formula  space group  case  functional  remark  magnetic moment [μB/atom]
H4CuO2Cl2  Pmna  at 5 GPa  HSE06+D3(BJ)  -  0.11
Co7Ni  P-6m2  on the lattice of Co7Pd  r2SCAN  -  1.67
NpAlGa  P6/mmm  +3.6% biaxial strain in the (0001) plane  HISS  doubtful: the cells may be in different spin or electronic states, so their differences needn't come from the stated change  1.43
AgCu4CoSn2  Pmm2  -1% biaxial strain in the (010) plane  optPBE-vdW  doubtful  0.10
BaYMn4P4  P4/mmm  at 6 GPa  LDA  -  0.12
BaVCoP2  I-4m2  on the lattice of SrVCoP2  PBEsol  -  0.06
Fe2Pd9Bi  P4/mmm  -  PBEsol  -  0.75
FeCl2F6  R-3  at 6 GPa  LDA+U  -  0.22